First-principles data

## hydroxylated (101) face of α-cristobalite SiO2 with 4.9 OH nm⁻² present as single silanols, band of the C-H stretch of CH2 bonded to C and N (the higher in wavenumber of 2 such; one mode per cell) at the reacting site before the step O-Hf(NEtMe)(OH)2* + H2O → O-Hf(OH)3* + HNEtMe (earlier: Hf(NEtMe)4 binds at O-H and loses NEtMe as HNEtMe, then H2O replaces the grafted group's NEtMe with OH, releasing HNEtMe (twice)), 1.6 nm² per periodic cell
rev-vdW-DF2 results
remark: not checked against measurements
infrared intensity (per cell, field normal to the surface): 0.8 km/mol